Calculated properties

formula & system & functional & remark & indium-115 quadrupolar coupling C_Q [MHz] \\
\hline
amorphous InGaZnO4 of low density (4.75 g/cm³) & In atom (bonded to 5 O; 3.68 Å from the defect) at an O vacancy (charge 0; the missing O was bonded to 3 In; nearest metals In at 1.7 Å, In at 1.9 Å, In at 2.0 Å, Zn at 3.1 Å and Zn at 3.4 Å) & HSE06 on r2SCAN geometries & such values missed their lab check, which had only other elements; a learned potential made the glass & 429 \\